tetragonal ordered Ta0.5Nb0.5Mn(100) [P4/mmm, no. 123] (TaNb-terminated, with 2 Mn beneath) was studied in r2SCAN, where its vacuum work function equals 4.4 eV.

A random alloy of LuV0.625Ni0.375O3 [Pnma] was studied in HSE06, where its calculated Eg equals 1.5 eV.

tetragonal RuGa3(001) [P4_2/mnm, no. 136] (terminated by half a layer of Ga, with Ga beneath, from the bulk band edges) was studied in r2SCAN, where its electron affinity χ equals 3.9 eV.

Within HSE06, monoclinic Ca2Zr3O8(110) [C2/m, no. 12] (O-terminated, with O and Ca beneath, from the bulk band edges) is found to have an electron affinity χ of 1.9 eV.

Within HSE06, a randomly mixed alloy of Ag0.625Cu0.375InSe2 [I-42d, no. 122] is found to have a calculated Eg of 0.8 eV.

O-site S in monoclinic BiTeO4 [C2, no. 5] (growth environment most conducive to this defect, lattice site 4c (0.1, 0.3, 0.36)) was studied in r²SCAN with HSE06 band edges, where its defect formation energy E^f for a mid-gap Fermi level equals 4.66 eV.

Within r²SCAN+rVV10 with HSE06 band edges, a Mg vacancy in tetragonal ordered Mg0.5Zn0.5Te [I-42d, no. 122] (remark: further charges may be stable) is found to have a 300 K emission peak width (FWHM) for capture of a CBM electron by the -1 charge state of 0.34 eV.

Within r²SCAN+U, the (001) surface of SrCaCrF7 [Pnma] (ending in Ca over 2 F) is found to have an ESS − EV (filled surface states) of 0.17 eV, an onset of empty surface states below the bulk CB edge of 0.16 eV and an isotropic part of the surface stress tensor (positive for tension) of 0.4 N/m.